At the PBEsol on HSE06 geometries level, Re on C's site in C [Fd-3m] (charge 0, spin 1/2, about D2d symmetry, nucleus: C with 4 C at 1.53 to 1.55 Å, 4.39 Å from the atom with the most spin, mean of 4 alike) shows an isotropic ¹³C hyperfine coupling constant of 1.90 MHz, a ¹³C anisotropic hyperfine parameter b (A∥ = a + 2b) of 0.24 MHz and a net spin within the atom's Voronoi cell of 0.001 electrons.